First-principles data

diffusion of the pair of substitutional S and a vacancy on Rh sites along the Σ5 (310)[001] symmetric tilt grain boundary in CsCl-type RhAl / PBEsol (remark: not checked against measurements) / migration energy barrier in the [001] direction: 1.95 eV
Al replacing Zr near the interface of an amorphous ZrO₂ layer on amorphous Al₂O₃, 8-coordinated site (all O) in amorphous ZrO₂, 2.7 Å away from interface 1 / HSE06 (remark: one site in one model; a metastable level; includes a wider rearrangement of the stack; involves a charge at which the stack's own anions bond to each other; this method missed its lab check; includes rebonding) / mass-weighted distortion ΔQ (+1/0): 12.8 amu^½ Å